Computed values

Within GW (G0W0 from PBE), AlSb (F-43m, #216) ((001)-plane biaxial strain: +3%, cell clamped out of plane) is found to have a theoretical lowest direct band-gap energy E_dir of 1.548 eV. In the lab, unstrained AlSb (F-43m) shows a smallest direct gap of 2.32 eV.

Within DFT (PBE), MgCd2S3 (P63mc) (+2% biaxial strain in the (10-10) plane, other dimensions held) is found to have a theoretical lowest direct band-gap energy E_dir of 1.439 eV.

SnTeO4 (Cmmm, #65) was studied in DFT (PBE), where its theoretical lowest direct band-gap energy E_dir equals 1.696 eV.

Pb2ZrTiO6 (R3m) (+0.5% biaxial strain in the (0001) plane) was studied in HSE03, where its theoretical lowest direct band-gap energy E_dir equals 4.022 eV.